Computed values

formula & symmetry & method & closest Cu–Se contact distance [Å] & closest Hf–Se contact distance [Å] & closest Ba–Se contact distance [Å] \\
\hline
BaCu2HfSe4 & I222 & r2SCAN+rVV10 & 2.30 & 2.52 & 3.37 \\